formula	symmetry	case	functional	remark	result
monoclinic hafnium dioxide	-	C_i, μ_tot(q = +3) = 1 μB, μ_tot(q = +2) = 0 μB, q = +2 in a metastable atomic configuration	DD-r2SCAN	one charge is never the lowest (negative U)	(3+/2+) triple donor level above the valence band 2.90 eV; (3+/2+) triple donor level below the conduction band 3.68 eV
Sr-doped m-HfO2 (P21/c), 3.12 cat% Sr, with 1.56% compensating O vacancies	-	epitaxially strained to the (001) plane of the polar phase at +2% biaxial strain, in its own lowest-energy orientation, single Hf31SrO63 SQS	r2SCAN+rVV10	-	Born effective charge Z* of Sr (average) 2.68 e; Born effective charge Z* of Hf (average) 5.11 e; Born effective charge Z* of O (average) -2.56 e
beta-Si3N4	P63/m	interstitial C, charge 0, spin 1, about Cs symmetry, nucleus: Si with 4 N at 1.72 to 1.74 Å, 3.3 Å from the atom with the most spin, mean of 2 alike	HSE06 hybrid DFT	the isotropic part lacks core polarization	eigenvalue of A(²⁹Si) closest to zero -2.56 MHz; middle principal silicon-29 HFC value by magnitude -2.67 MHz; ²⁹Si A-tensor eigenvalue of greatest magnitude -4.02 MHz
AlIr	Pm-3m, no. 221	O_i, at 1 bar O2, assuming no compound formation	r2SCAN+rVV10 on rescaled r2SCAN geometries	not checked against measurements; the real crystal is probably full of vacancies, unlike this ideal one	log₁₀ solubility of O (O/host atomic ratio) at 100 °C -18.0; log₁₀ solubility of O (O/host atomic ratio) at 400 °C -11.8; log₁₀ solubility of O (O/host atomic ratio) at 800 °C -8.9
the reaction SiCl3OH* → SiCl2OH* + Cl* on Si-terminated tetragonal WSi2(112)	-	-	rev-vdW-DF2	not checked against measurements	reaction energy with each species adsorbed separately -1.33 eV
SiBr4 adsorbed on Si-terminated t-MoSi2(112)	-	-	detailed balance with unit sticking on r2SCAN+rVV10//rev-vdW-DF2	the same calculation in rev-vdW-DF2 missed its lab check on binding energies	log10(kd/s⁻¹) for desorption at 200 °C 11.3; log10(kd/s⁻¹) for desorption at 300 °C 12.1; log10(kd/s⁻¹) for desorption at 400 °C 12.7
corundum-type gallia	-	Co_i	r2SCAN meta-GGA	a lower state may be missing	number of unpaired electrons in the +4 charge state 1; number of unpaired electrons in the +3 charge state 0.0; number of unpaired electrons in the +1 charge state 2; Co local moment for q = +4 (PAW sphere) 0.78 Bohr magnetons; Co local moment for q = +1 (PAW sphere) 1.86 Bohr magnetons
3C-carborundum	F-43m, no. 216	As_i	HSE06 hybrid DFT	a lower state may be missing; the guest may have taken a host atom's site; a further charge may be stable; this method missed its lab check	highest stable charge q 5 e
second transition state in the aqueous cleavage of the Si-O bond of Si(OH)3-OH by HF2⁻	-	no further explicit waters, etchant at 1 mol/L, associative path; at this point: Si-O breaks and H transfer	B3LYP-D4/C-PCM	-	Si–O distance to the leaving group 1.953 Å; imaginary frequency magnitude 125 cm⁻¹
wurtzite AlN with In on 33.3% of the cation sites	-	(0001) film at -3% biaxial strain, one quasi-random Al32In16N48 cell	r2SCAN+rVV10	not checked against measurements	lattice constant a 3.144 Å; lattice parameter c 5.321 Å
aqueous-phase peracetic acid oxidation of the Si-Ge bond in a SiHF2-GeH3 cluster representing SiGe	-	3 extra explicit H2O, [etchant] = 1 M, multistep oxidation pathway	LC-ωPBE-D3(BJ)/SMD//B3LYP-D4	this method missed its lab check; ωB97M-V's barriers for Ge and SiGe are far above those from measured etch rates	Gibbs free energy barrier at 25 °C (largest rise from the reactants or any preceding minimum) 64.1 kJ mol⁻¹; log10 of the Eyring rate constant per bond (s⁻¹) at 25 °C and 1 M etchant 1.6
a layer of atomic N on the Ru(0001) surface	-	5.2 N atoms/nm²	RPBE on rescaled rev-vdW-DF2 geometries	the same calculation in rev-vdW-DF2 missed its lab check on pure metals	mean adsorption energy per N atom (N taken from gaseous NH3 minus 3/2 H2, negative if exothermic) 0.27 eV
Pd2Tl	Pnma	r2SCAN structure, axes b < a < c	HSE06 hybrid DFT	-	ρ₀λ product along a (constant mean free path approximation) 28.8 ×10⁻¹⁶ Ω m²; b-axis ρ₀λ figure of merit in the constant-mean-free-path approximation 12.5 ×10⁻¹⁶ Ω m²; c-axis ρ₀λ figure of merit in the constant-mean-free-path approximation 10.7 ×10⁻¹⁶ Ω m²; ratio λ/⟨σ⟩ of mean free path to direction-averaged conductivity (constant λ) 14.4 ×10⁻¹⁶ Ω m²
one Ru atom on a free-standing 1H-WSe2 monolayer with an Se tetravacancy, two adjacent sites vacant in both the top and bottom faces	-	-	rev-vdW-DF2 on r2SCAN+rVV10 geometries	not checked against measurements; assumes that the spin changes freely; leaving the opening costs more	penetration barrier through the sheet from the landing site 0.09 eV
clean amorphous InGaZnO4 surface	-	Cl atom (bonded to Ta; Cl-Ta 2.26 Å; one of 2 alike) of intact adsorbed TaCl5, adsorbed at a surface density of 0.86 × 10¹⁴ per cm²	PBEsol ΔSCF on r2SCAN+rVV10 geometries	not checked against measurements; one small patch, and a learned potential made the glass; partly dissociated, with a bond stretched by over 18%; a bond of the surface opens	ΔBE(Cl 2p3/2) vs. Cl bonded to Ta at 2.27 Å in TaCl5(g) -0.98 eV
[VF5(H2O)]²⁻(aq)	-	octahedral, S = 1	B3LYP-D4/C-PCM with 12 explicit outer waters	-	average vanadium–fluorine bond length 1.946 Å; mean bond length ⟨V–Ow⟩ 2.115 Å; number of solute–H···OH₂ hydrogen bonds to the outer waters 2; number of hydrogen bonds accepted from outer-sphere water molecules 9
pair of neutral Ti and Sr atoms in vacuum	-	lowest-energy state found, separate α and β spatial orbitals	scalar-relativistic MP2	unlike r2SCAN's	Nα − Nβ at R = 1.8 Å 0.00; Nα − Nβ at R = 2 Å 0.00
unsupported 5-cation-layer Hf0.5Zr0.5O2 (201) slab cleaved from the antipolar Pbca phase	-	indices based on a 10.0 × 5.2 × 5.1 Å unit cell, layered Hf/Zr ordering, bare surfaces	r2SCAN+rVV10	not checked against measurements; it may have no barrier to the lower form; only metastable	mean bond length in cation plane 1 from the higher-E_vac surface 2.079 Å; mean bond length in cation plane 2 from the higher-E_vac surface 2.137 Å; mean bond length in cation plane 3 from the higher-E_vac surface 2.159 Å; mean bond length in cation plane 4 from the higher-E_vac surface 2.143 Å; mean bond length in cation plane 5 from the higher-E_vac surface 2.061 Å
the transition state of the gas-phase silylation Ru(CH3)Cp(CO)2 + SiH4 → Ru(SiH3)Cp(CO)2 + CH4	-	singlet path	ωB97X-D3(BJ)	-	H-C distance (forming bond) 1.84 Å; BO_Mayer(H–C) of the forming bond 0.16
amorphous silicon oxycarbide with 9% C and no H (modelled as Si42C10O64)	-	one Xe atom, at one cell's bottleneck, in a ring of 9 Si and 9 O atoms, centred 2.46 Å from the nearest atom of the undisturbed glass, closest contact Xe to O 2.73 Å	r2SCAN on r2SCAN+rVV10 geometries	not checked against measurements; the glass is a bond-switching model	activation energy for permeation, from the gas phase to the top of the easiest path through the glass 1.89 eV; energy barrier for diffusion along the easiest path through the glass (highest point minus lowest-energy site) 1.94 eV
anatase-phase TiO2	-	film orientation: (101), biaxial strain: -1%, space group: C2/m, axes: ideal anatase cell	DFT (PBEsol)	not checked against measurements	a 3.793 Å; b 3.732 Å; c 9.498 Å; volume per formula unit 33.61 Å³; largest departure of a unit-cell angle from 90° 1.0 degrees
intermediate in the aqueous cleavage of the Si-Ge bond of Si(OSiH3)(GeH3)2-GeH3 (a cluster model of SiGe under its native oxide) by HF	-	3 further explicit waters, etchant at 1 mol/L, associative path; at this point: adduct	B3LYP-D4/C-PCM	-	Si–Ge distance to the leaving group 2.397 Å; silicon–fluorine distance in the new bond 1.815 Å; angle between the newly formed bond and the leaving-group bond 87 degrees
diamond cubic Si	Fd-3m	interstitial Y, charge +1, spin 1, about C3v symmetry, nucleus: Si with 4 Si at 2.35 to 2.36 Å, 5.99 Å from the atom with the most spin, mean of 3 alike	HSE06 hybrid DFT	the ground state is unsure; the isotropic part lacks core polarization	eigenvalue of A(²⁹Si) closest to zero -9.99 MHz; middle principal silicon-29 HFC value by magnitude -10.1 MHz; ²⁹Si A-tensor eigenvalue of greatest magnitude -10.6 MHz
hydrogenated amorphous silicon nitride (SiN:H) with 20% H (modelled as Si44N62H26)	-	one Kr atom, at one cell's bottleneck, in a ring of 7 Si and 7 N atoms, centred 1.71 Å from the nearest atom of the undisturbed glass, closest contact Kr to H 2.42 Å	r2SCAN on r2SCAN+rVV10 geometries	not checked against measurements; the glass is a bond-switching model; bonds of the glass change	activation energy for permeation, from the gas phase to the top of the easiest path through the glass 4.59 eV; energy barrier for diffusion along the easiest path through the glass (highest point minus lowest-energy site) 3.53 eV